Calculations on Ge(111), with one H on each top Ge atom, after adsorbing 6.4 H per nm² (1.25 nm² cell) with r2SCAN+rVV10 (remark: a rebuilt layer, which a real surface needn't reach) yield a N_broken (back bonds, per cell) of 5.
Calculations on O-covered Ir(111) at a coverage of 1.3 O atoms/nm², starting from the clean surface (simulation cell with a 0.76 nm² cross-section parallel to the surface) with r2SCAN+rVV10 yield a N_broken (back bonds, per cell) of 0.
Calculations on H-covered Mo(100) at a coverage of 15.2 H atoms/nm², starting from the clean surface (simulation cell with a 0.79 nm² cross-section parallel to the surface) with r2SCAN+rVV10 (remark: r2SCAN+rVV10's magnetism here may be an artefact) yield a N_broken (back bonds, per cell) of 0.
With r2SCAN+rVV10, we obtain for 4H-SiC(0001), with one H on each top Si atom, after adsorbing 4.1 HF per nm² (0.98 nm² cell) (remark: a rebuilt layer, which a real surface needn't reach; on the hexagonally stacked one of this polytype's two terraces) a N_broken (back bonds, per cell) of 5.
Calculations on initially bare tetragonal SrTiO3(001), SrO-ended, after replacing 0.8 O per nm² by 2 F each (1.21 nm² cell) with r2SCAN+rVV10 yield a N_broken (back bonds, per cell) of 0.
With r2SCAN+rVV10, we obtain for HF-dosed m-HfO2(-111), initially clean, at an uptake of 5.3 HF nm⁻² (simulation cell with a 1.31 nm² cross-section parallel to the surface) (remark: a rebuilt layer, which a real surface needn't reach) a N_broken (back bonds, per cell) of 6.
With r2SCAN+rVV10, we obtain for Br-covered Ag(111) at a coverage of 6.9 Br atoms/nm², starting from the clean surface (simulation cell with a 0.86 nm² cross-section parallel to the surface) (remark: a rebuilt layer, which a real surface needn't reach) a N_broken (back bonds, per cell) of 8.
Calculations on initially bare MgO(100) after replacing 0.7 O per nm² with S (simulation cell with a 1.41 nm² cross-section parallel to the surface) with r2SCAN+rVV10 yield a N_broken (back bonds, per cell) of 0.
With r2SCAN+rVV10, we obtain for initially bare α-MoO3(010) with 3.1 × 10¹⁴ O atoms/cm² each replaced by 2 F (simulation cell with a 1.29 nm² cross-section parallel to the surface) (remark: the slab may be too thin) a N_broken (back bonds, per cell) of 0.